DFT results

tetragonal ordered Ta0.5Nb0.5C (110) surface (P4/mmm, #123), t_film = 4.4 Å / DFT-r2SCAN (remark: doubtful) / DOS within ~0.2 eV of EF: 0.366 states/eV per atom
orthorhombic Hf2ZrNbN4 (Cmmm, #65), neutral Nb-site vacancy (V_Nb), 32-atom cell, chemical potentials of the pure elements / DFT-r2SCAN / ΔEf: 0.69 eV
trigonal InBP2 (P3m1, #156) / DFT-r2SCAN / DOS within ~0.4 eV of EF: 0.074 states/eV per atom
MgSc2GeO6 (P21/c) / PET-OMAD-S (machine-learned potential) / volume: 10.0 Å³ per atom
delta-Ni2Al3 (P-3m1, #164) / DFT-r2SCAN / volume: 13.5 Å³ per atom
tetragonal ordered TlAl0.5In0.5Se2 (100) surface (I-42m, #121), t_film = 4.0 Å / DFT-r2SCAN / specific surface energy: 0.24 J m⁻²
gallium nitride (10-10) surface, t_film = 11.2 Å / DFT-PBE / calculated min. direct gap: 1.501 eV; vs experimental value: bulk GaN (wurtzite, P63mc): band gap = 3.4 eV (at Γ)
orthorhombic In2GaAsSb2 (Imm2, #44) / PET-MAD-S 1.6 (machine-learned potential) / G_VRH: 23.32 GPa / VRH Young's modulus: 61.46 GPa / ν_VRH: 0.318 / longitudinal wave velocity of the polycrystalline aggregate: 3.560 km s⁻¹ / isotropic aggregate VS: 1.839 km s⁻¹ / Debye temperature from elastic wave velocities: 210.2 K
4H-gallium selenide, atomically thin sheet, 1 monolayer / PBE+D3(BJ) / hole conductivity effective mass (directional harmonic mean): 3.004 m₀
monoclinic ordered Mg0.25Cd0.25Hg0.25Zn0.25Te (C2, #5) / PBEsol+D3(BJ) / volume: 31.0 Å³ per atom
LaYScAlO6 (R3) / SevenNet-l3i5 (machine-learned potential) / ΔEf: -3.37 eV/atom
InI (Cmcm), (100) surface, 7.1 Å film / DFT (LDA) / ionisation energy: 5.48 eV
L12 MnPt3 / DFT-PBE / net magnetization: 1.04 μ_B/atom; vs experimental value: saturation moment per atom = 1.03 μB (Cu3Au type, 77 K)
monoclinic LuYO3 (Cm, #8) / DFT-r2SCAN (remark: doubtful) / hole conductivity effective mass (directional harmonic mean): 1.970 m₀
rhombohedral gallium phosphide (R-3m, #166) / WC / calculated maximum bandgap in the neighbourhood of the Fermi energy: 0.685 eV / calculated energy of the lowest unoccupied state relative to the highest occupied state: 0.685 eV; vs experimental value: GaP (F-43m): band gap = 2.25 eV (p-type)
tetragonal NbW2 (001) surface (I4/mmm, #139), t_film = 9.7 Å / PET-OMat-S (machine-learned potential) / specific surface energy: 4.17 J m⁻²
rhombohedral zinc silicon nitride (11-20) surface (R3m, #160), t_film = 4.6 Å / PET-OMAD-S+D3(BJ) (machine-learned potential) / specific surface energy: 1.90 J m⁻²
MgCd2Zn3O6 (Cm) / DFT-PBEsol / mean separation ⟨d⟩ between zinc and its 4 closest neighbors: 1.993 Å
cubic chromium nitride (110) surface, t_film = 8.6 Å / PET-OMat-S (machine-learned potential) (remark: not the ground state) / specific surface energy: 1.53 J m⁻²
C15 HfV2 (Fd-3m, #227), Ta incorporated on the vanadium sublattice (Ta_V), 1-in-16 replacement / DFT-PBE (remark: doubtful) / DOS within ~0.4 eV of EF: 1.792 states/eV per atom
rhombohedral LiMoC2 (11-20) surface (R-3m, #166), t_film = 7.7 Å / DFT-PBEsol / specific surface energy: 0.80 J m⁻²
rhombohedral LiMg2 (10-10) surface (R32, #155), t_film = 6.3 Å / PET-MAD-S 1.6 (machine-learned potential) / specific surface energy: 0.74 J m⁻²
tetragonal AgAu (P4/mmm, #123) / EAM (force field) / volume: 16.8 Å³ per atom
orthorhombic ordered Hf0.25Zr0.5Ti0.25O2 (C222, #21), neutral Hf antisite on the Zr site (Hf_Zr), 36-atom cell, chemical potentials of the pure elements / DFT-PBEsol / ΔEf: -0.16 eV